Computed values

- β-Si3N4(0001) with 6.0 NH2 and 6.0 NH per nm², etch step (*N)2(*NH)Si(OH) + HF(g) → (*N)2SiF(OH)···*NH2 (HF adding across the Si-N back bond (to *NH)), 1.50 nm² cell: transition-state theory on HSE06-D3(BJ)//r²SCAN+rVV10 (remark: r2SCAN+rVV10 missed its lab check on barriers; a higher saddle may lie on the way) log₁₀ of the barrier-crossing rate (s⁻¹ per free site) from the gas phase at 250 °C and 1 Torr -5.5, log₁₀ of the barrier-crossing rate (s⁻¹ per free site) from the gas phase at 600 °C and 1 Torr -2.3, log₁₀ of the surface reaction rate constant k (s⁻¹) from the adsorbed state at 25 °C -12.5, log₁₀ of the surface reaction rate constant k (s⁻¹) from the adsorbed state at 250 °C -1.9, log₁₀ of the surface reaction rate constant k (s⁻¹) from the adsorbed state at 600 °C 3.7